First-principles data

| Formula | Space group | Method | Formation enthalpy [eV/atom] |
|---|---|---|---|
| PtZn2Si | P63/mmc | PET-OMat-S (machine-learned potential) | -0.33 |
| LaAuO2 | P63/mmc | GGA-PBEsol | -2.19 |
| Au2TiSe3 | Imm2 | GGA-PBEsol | -0.36 |
| Zr3RuCd2 | P4/mmm | r²SCAN | -0.29 |